Calculated properties

## Cu3GaAl2Se6 (#5)
r²SCAN results
electron mass (along b): 0.15 m_e
electron mass (along a): 0.15 m_e
electron mass (normal to the ab plane): 0.16 m_e

## Cs2LaNdSe4 (P2/m)
r²SCAN+rVV10 results
electron mass (along b): 0.52 m_e
electron mass (at 9° from a): 0.53 m_e
electron mass (at 9° from the normal to the ab plane): 0.64 m_e

## CsPbMnCl6 (#1)
r²SCAN+U+rVV10 results
electron mass (along b): 1.1 m_e
electron mass (at 4° from a): 7.3 m_e
electron mass (at 4° from the normal to the ab plane): 19 m_e

## CsNaB2Br8 (#147)
r²SCAN+rVV10 results
electron mass (in the ab plane): 1.2 m_e
electron mass (along c): 1.4 m_e

## BePH (#12)
r²SCAN+rVV10 results
electron mass (along b): 0.34 m_e
electron mass (at 6° from the normal to the ab plane): 0.51 m_e
electron mass (at 6° from a): 1.3 m_e

## C5H7Br3N2 (#14)
r²SCAN+rVV10 results
electron mass (at 19° from [101]): 4.1 m_e
electron mass (along b): 6.7 m_e
electron mass (at 28° from a): 7.9 m_e

## YRhTeO6 (#163)
r²SCAN results
electron mass (in the ab plane): 3.9 m_e
electron mass (along c): 9.8 m_e

## K3Bi3NpSe8 (#166)
r²SCAN+rVV10 results
electron mass (in the ab plane): 9.1 m_e
electron mass (along c): 9.8 m_e

## K2CeTe3O12 (#166)
r²SCAN results
electron mass (in the ab plane): 1.7 m_e
electron mass (along c): 1.9 m_e

## C11H9N5O6 (#2)
r²SCAN+rVV10 results
electron mass (along b): 2.5 m_e
electron mass (at 4° from c): 3.9 m_e

## YCuS2 (#62)
r²SCAN results
electron mass (along b): 0.37 m_e
electron mass (along c): 3.2 m_e
electron mass (along a): 4.6 m_e

## Na2AcPuO6 (#14)
r²SCAN results
electron mass (at 10° from the normal to the ab plane): 17 m_e
electron mass (along b): 23 m_e
electron mass (at 10° from a): 24 m_e

## SrHf4(AsO4)6 (#148)
r²SCAN results
electron mass (in the ab plane): 0.57 m_e
electron mass (along c): 0.68 m_e

## LuP3O9 (#9)
r²SCAN results
electron mass (at 17° from [101]): 0.55 m_e
electron mass (across that direction): 0.54 m_e

## NbPCl10 (#2)
r²SCAN+rVV10 results
electron mass (at 3° from b): 1.9 m_e
electron mass (at 6° from c): 5.3 m_e
electron mass (at 7° from the normal to the bc plane): 9.2 m_e

## MnBr2 (#166)
r²SCAN+U+rVV10 results
electron mass (in the ab plane): 1.1 m_e

## C7H15N3O6 (#1)
r²SCAN+rVV10 results
electron mass (at 10° from [011]): 3.1 m_e
electron mass (at 26° from the normal to the bc plane): 15 m_e
electron mass (at 7° from [1−11]): 38 m_e

## C10H17O2PS (C2)
r²SCAN+rVV10 results
electron mass (at 21° from the normal to the ab plane): 1.6 m_e
electron mass (at 13° from [10−1]): 3.4 m_e
electron mass (along b): 4.7 m_e

## Ba5InTe6 (#12)
r²SCAN+rVV10 results
electron mass (at 4° from c): 8.2 m_e
electron mass (at 4° from the normal to the bc plane): 12 m_e
electron mass (along b): 13 m_e

## MgMnIn4S8 (R3m)
r²SCAN results
electron mass (in the ab plane): 0.18 m_e
electron mass (along c): 0.16 m_e

## In3Ta3O6(BO3)2 (#189)
r²SCAN results
electron mass (in the ab plane): 0.82 m_e
electron mass (along c): 0.56 m_e

## Cs3Sc3NpSe8 (#166)
r²SCAN+rVV10 results
electron mass (in the ab plane): 2.9 m_e

## Li3CoMnO5 (#12)
r²SCAN+U results
electron mass (at 13° from the normal to the bc plane): 35 m_e

## C14H13N5OZn (P-1)
r²SCAN+rVV10 results
electron mass (at 10° from [10−1]): 1.5 m_e
electron mass (at 13° from the normal to the ac plane): 3.5 m_e
electron mass (at 22° from the normal to the bc plane): 11 m_e

## RbBiCr4O14 (#14)
r²SCAN results
electron mass (along b): 6.3 m_e
electron mass (along c): 18 m_e

## Ca(OH)At (#12)
r²SCAN results
electron mass (at 8° from c): 0.29 m_e
electron mass (across that direction): 0.26 m_e

## Tl2OsF6 (P-3m1)
r²SCAN results
electron mass (in the ab plane): 30 m_e

## CsBaPdO3 (#12)
r²SCAN results
electron mass (along b): 2.4 m_e
electron mass (along c): 3.7 m_e

## C18H20Cl6N2Si2 (P-1)
r²SCAN+rVV10 results
electron mass (at 18° from the normal to the bc plane): 2.4 m_e
electron mass (at 8° from [01−1]): 3.4 m_e
electron mass (at 4° from [111]): 8.4 m_e

## Tl4Bi2S5 (Pnma)
r²SCAN+rVV10 results
electron mass (along c): 0.20 m_e
electron mass (along a): 0.28 m_e
electron mass (along b): 0.44 m_e

## Rb2TiO3 (#63)
r²SCAN results
electron mass (along c): 1.1 m_e
electron mass (along a): 2.9 m_e
electron mass (along b): 6.3 m_e

## Fr3MoH8 (I-42m)
r²SCAN results
electron mass (in the ab plane): 1.4 m_e
electron mass (along c): 1.2 m_e